Calculated properties

Crystal; Symmetry; Theory; Result
Ba2Ta3WO12; #166; r2SCAN+U; "quadrupole coupling size (Ta) 937 MHz; highest NQR line (Ta) 201 MHz; field gradient Vzz (W) -21.7 ×10²¹ V/m²; field gradient's asymmetry (W) 0.00"
CsRbSnCl4; #107; r2SCAN+rVV10; "quadrupole coupling size (Rb) 8.05 MHz; highest NQR line (Rb) 4.03 MHz; field gradient Vzz (Sn) -1.18 ×10²¹ V/m²; field gradient's asymmetry (Sn) 0.00"
BaCuAs2; #63; r2SCAN meta-GGA; "quadrupole coupling size (Cu) 3.21 MHz; highest NQR line (Cu) 1.65 MHz"
ordered BaMg0.5Zn1.5Al2; #115; r2SCAN meta-GGA; "quadrupole coupling size (Mg) 4.18 MHz; highest NQR line (Mg) 1.25 MHz"
MgNi6Sn6; P6/mmm; r2SCAN meta-GGA; "quadrupole coupling size (Ni) 11.1 MHz; highest NQR line (Ni) 5.83 MHz"
RbCaYBr6; #163; r2SCAN+rVV10; "quadrupole coupling size (Br) 53.6 MHz; highest NQR line (Br) 30.1 MHz"
Na2CuMgF6; #14; r2SCAN+U; "quadrupole coupling size (Cu) 161 MHz; highest NQR line (Cu) 80.5 MHz; field gradient Vzz (Mg) 0.88 ×10²¹ V/m²; field gradient's asymmetry (Mg) 0.15; quadrupole coupling size (Mg) 4.25 MHz; highest NQR line (Mg) 1.27 MHz"
Y4MgRuCu2; #166; r2SCAN meta-GGA; "quadrupole coupling size (Ru) 51.5 MHz; highest NQR line (Ru) 15.4 MHz; field gradient Vzz (Cu) -0.29 ×10²¹ V/m²; field gradient's asymmetry (Cu) 0.00; quadrupole coupling size (Cu) 1.53 MHz; highest NQR line (Cu) 0.765 MHz"
Ba2MgAu3Sn4; P-4m2; r2SCAN meta-GGA; "quadrupole coupling size (Mg) 4.62 MHz; highest NQR line (Mg) 1.39 MHz"
ordered Cs0.5K0.5BH4; #166; r2SCAN meta-GGA; "quadrupole coupling size (K) 0.041 MHz; highest NQR line (K) 0.021 MHz; field gradient Vzz (B) -0.127 ×10²¹ V/m²; field gradient's asymmetry (B) 0.00; quadrupole coupling size (B) 0.124 MHz; highest NQR line (B) 0.062 MHz"
Zn8GaAl2; #12; r2SCAN meta-GGA; "quadrupole coupling size (Al) 1.24 MHz; highest NQR line (Al) 0.360 MHz"
Au2InSb; #38; r2SCAN meta-GGA; "quadrupole coupling size (Sb) 74.7 MHz; highest NQR line (Sb) 20.2 MHz"
SrHfBi3; #57; r2SCAN+rVV10; "quadrupole coupling size (Hf) 1255 MHz; highest NQR line (Hf) 269 MHz"
InZrTe2; #160; r2SCAN+rVV10; "quadrupole coupling size (Zr) 17.3 MHz; highest NQR line (Zr) 5.20 MHz"
Li2SrOs2O7; #139; r2SCAN meta-GGA; "quadrupole coupling size (Sr) 3.64 MHz; highest NQR line (Sr) 0.606 MHz"
ScVSn; #129; r2SCAN meta-GGA; "quadrupole coupling size (V) 1.29 MHz; highest NQR line (V) 0.277 MHz; field gradient Vzz (Sn) 0.02 ×10²¹ V/m²"